Relaxed structures from a DFT study of CoCp(CO)2 adsorbed on amorphous SiO2 with 4.1 Si-CH3 per nm²

They can include metastable forms and reference structures, such as a clean host or a free molecule. Learned potentials proposed many of the starting structures, and made any amorphous part.

A slab (C13CoH29O56Si29), relaxed in r2SCAN+rVV10 with the first 34 atoms held:
128
Lattice="12.0481 0 0 -0.1842 12.0409 0 0 0 32" pbc="T T F"
H 6.495 8.504 5
H 1.397 2.37 5.221
H 5.891 4.253 5.189
H 11.44 11.547 5.236
O 0.269 11.591 5.618
O 0.771 2.226 5.933
O 8.161 3.645 6.092
H 10.633 4.226 6.212
Si 6.606 3.958 6.436
Si 6.571 8.685 6.449
Si 0.771 0.764 6.654
O 7.192 10.182 6.744
H 2.94 4.14 6.884
Si 9.444 3.98 7.027
O 5.941 2.668 7.147
O 7.549 7.546 7.092
O 5.076 8.57 7.086
O 2.237 0.405 7.21
O 6.488 5.182 7.481
O 9.145 0.083 7.704
O 11.695 0.874 7.784
O 9.067 5.368 7.81
O 3.884 10.753 7.875
O 9.703 2.679 7.951
Si 7.654 6.183 7.968
Si 7.948 10.878 8
Si 3.326 0.06 8.346
Si 10.2 1.178 8.301
Si 4.285 9.267 8.312
O 8.806 9.659 8.647
O 2.967 8.441 8.835
O 6.863 11.426 9.101
O 5.329 9.28 9.562
O 2.308 11.819 9.685
Si 2.996 4.307 8.337
O 2.979 5.9 8.487
O 4.468 1.166 8.663
Si 5.358 2.521 8.669
O 4.366 3.747 8.984
O 1.781 3.627 9.178
O 7.324 6.457 9.525
Si 2.849 7.033 9.602
O 6.515 2.633 9.819
O 10.335 1.078 9.902
Si 9.224 9.476 10.201
O 1.43 6.818 10.363
O 10.715 10.018 10.416
O 11.714 3.254 10.597
O 4.149 7.038 10.582
Si 1.283 3.34 10.693
O 9.036 7.968 10.719
Si 7.112 11.456 10.71
O 9.031 3.132 10.836
Si 10.448 2.313 10.949
Si 4.984 8.401 10.919
Si 7.576 2.412 11.03
Si 7.694 7.084 10.964
Si 2.021 0.321 11.123
O 7.924 0.844 11.053
O 8.217 10.362 11.091
O 1.986 1.957 11.228
O 0.329 11.869 11.328
O 6.426 7.97 11.516
O 1.644 4.591 11.696
Si 11.481 10.593 11.712
Si 1.18 6.159 11.832
O 5.896 11.228 11.752
O 3.981 9.258 11.858
O 8.036 5.977 12.068
O 0.411 9.372 12.127
O 2.789 11.666 12.239
O 10.759 1.74 12.421
O 7.069 2.719 12.547
O 11.729 6.214 12.465
O 4.616 4.825 12.695
O 1.962 7.203 12.827
O 10.434 11.149 12.835
Si 3.389 10.317 12.934
H 10.434 4.347 13.15
H 8.949 3.476 13.253
Si 1.181 8.572 13.307
Si 6.003 11.198 13.412
Si 10.323 0.596 13.49
H 3.346 1.607 13.538
Si 8.571 5.853 13.612
C 9.511 4.264 13.724
C 4.185 4.441 13.689
H 8.302 10.285 13.69
O 8.758 0.912 13.794
H 7.049 9.057 13.768
O 6.218 0.681 13.942
Si 7.383 1.798 13.892
O 9.698 7.018 13.937
O 2.277 9.598 13.872
O 4.561 10.696 13.949
Si 11.29 6.728 13.991
H 1.08 2.971 14.07
C 7.302 10.077 14.061
O 0.025 8.128 14.34
C 3.05 1.987 14.501
H 6.644 7.02 14.577
H 9.76 3.971 14.74
H 6.432 5.277 14.667
C 1.844 2.715 14.787
C 7.16 6.079 14.776
H 0.277 0.49 14.923
C 11.26 0.683 15.066
H 11.702 4.533 15.133
Co 3.529 3.861 15.168
H 7.306 10.125 15.152
C 11.875 5.588 15.319
H 0.903 5.738 15.432
C 7.261 2.704 15.487
H 11.153 1.653 15.555
H 6.278 3.176 15.568
C 3.798 1.84 15.704
H 8.02 3.454 15.675
H 10.69 11.96 15.745
H 4.733 1.316 15.795
H 7.495 6.095 15.815
C 3.908 5.302 16.02
C 1.881 3.061 16.152
H 7.327 1.948 16.275
H 11.403 5.858 16.267
O 4.146 6.276 16.585
C 3.1 2.536 16.713
H 1.151 3.642 16.689
H 3.418 2.662 17.736

A slab (C13CoH29O56Si29), relaxed in r2SCAN+rVV10 with the first 34 atoms held:
128
Lattice="12.0481 0 0 -0.1842 12.0409 0 0 0 32" pbc="T T F"
H 6.495 8.504 5
H 1.397 2.37 5.221
H 5.891 4.253 5.189
H 11.44 11.547 5.236
O 0.269 11.591 5.618
O 0.771 2.226 5.933
O 8.161 3.645 6.092
H 10.633 4.226 6.212
Si 6.606 3.958 6.436
Si 6.571 8.685 6.449
Si 0.771 0.764 6.654
O 7.192 10.182 6.744
H 2.94 4.14 6.884
Si 9.444 3.98 7.027
O 5.941 2.668 7.147
O 7.549 7.546 7.092
O 5.076 8.57 7.086
O 2.237 0.405 7.21
O 6.488 5.182 7.481
O 9.145 0.083 7.704
O 11.695 0.874 7.784
O 9.067 5.368 7.81
O 3.884 10.753 7.875
O 9.703 2.679 7.951
Si 7.654 6.183 7.968
Si 7.948 10.878 8
Si 3.326 0.06 8.346
Si 10.2 1.178 8.301
Si 4.285 9.267 8.312
O 8.806 9.659 8.647
O 2.967 8.441 8.835
O 6.863 11.426 9.101
O 5.329 9.28 9.562
O 2.308 11.819 9.685
Si 2.997 4.306 8.337
O 2.983 5.899 8.482
O 4.469 1.166 8.663
Si 5.359 2.521 8.669
O 4.367 3.746 8.984
O 1.782 3.627 9.179
O 7.328 6.456 9.526
Si 2.854 7.031 9.598
O 6.516 2.634 9.818
O 10.335 1.078 9.902
Si 9.227 9.476 10.2
O 1.435 6.813 10.357
O 10.717 10.018 10.415
O 11.715 3.252 10.597
O 4.154 7.035 10.577
Si 1.284 3.338 10.694
O 9.039 7.968 10.719
Si 7.112 11.455 10.71
O 9.031 3.13 10.839
Si 10.449 2.311 10.95
Si 4.986 8.399 10.918
Si 7.575 2.411 11.03
Si 7.698 7.084 10.966
Si 2.024 0.319 11.126
O 7.923 0.844 11.051
O 8.22 10.363 11.09
O 1.987 1.955 11.23
O 0.335 11.862 11.335
O 6.429 7.97 11.515
O 1.645 4.588 11.698
Si 11.482 10.588 11.715
Si 1.184 6.157 11.826
O 5.898 11.224 11.753
O 3.981 9.252 11.857
O 8.039 5.982 12.074
O 0.403 9.363 12.135
O 2.795 11.663 12.239
O 10.763 1.736 12.42
O 7.063 2.717 12.547
O 11.73 6.218 12.451
O 1.966 7.2 12.822
O 10.434 11.145 12.836
O 4.528 4.962 12.852
Si 3.391 10.312 12.934
H 10.427 4.342 13.126
H 8.947 3.466 13.261
Si 1.182 8.565 13.31
Si 6.005 11.193 13.414
Si 10.322 0.593 13.488
H 3.533 1.571 13.587
Si 8.577 5.849 13.617
C 9.514 4.259 13.717
H 8.304 10.282 13.689
O 8.754 0.907 13.784
C 4.135 4.501 13.829
H 7.052 9.054 13.774
O 6.216 0.677 13.945
Si 7.381 1.794 13.891
O 9.711 7.004 13.949
O 2.278 9.594 13.87
O 4.564 10.687 13.949
H 1.21 2.881 13.989
Si 11.303 6.712 13.988
C 7.306 10.075 14.063
O 0.036 8.111 14.349
C 3.166 1.923 14.537
H 6.651 7.012 14.59
H 9.785 3.971 14.73
H 6.446 5.269 14.682
C 1.925 2.623 14.755
C 7.172 6.073 14.787
H 0.265 0.477 14.934
H 11.781 4.489 15.025
C 11.25 0.684 15.068
H 7.313 10.125 15.154
Co 3.551 3.796 15.283
C 11.908 5.537 15.277
H 0.928 5.719 15.422
H 11.151 1.661 15.545
C 7.275 2.697 15.488
H 6.29 3.158 15.587
H 8.031 3.454 15.664
C 3.828 1.77 15.781
H 7.513 6.091 15.824
H 10.667 11.972 15.753
H 4.768 1.267 15.934
C 1.85 2.935 16.125
C 4.015 5.138 16.247
H 11.409 5.73 16.231
H 7.364 1.94 16.273
H 1.066 3.484 16.621
C 3.042 2.434 16.754
O 4.321 6.04 16.893
H 3.286 2.545 17.8
